cubic Cd1 Te1 (space group F-43m), cleavage along the (100) plane, complementary Te- and Cd-terminated surfaces, initial interplanar distance 1.64 Å at the cleavage plane; PBEsol on rescaled r²SCAN geometries (remark: not checked against measurements; may be of another magnetic state); maximum traction under rigid separation (estimated at the r2SCAN peak-traction opening): 12.1 GPa
hexagonal Be1 O1 (space group P6₃mc), cleavage along the (0001) plane, wurtzite phase, 1.65 Å gap between atomic planes at the cut, one surface ending in Be, the other in O; r²SCAN+rVV10 on r²SCAN geometries (remark: not checked against measurements); maximum traction under rigid separation (estimated at the r2SCAN peak-traction opening): 58.9 GPa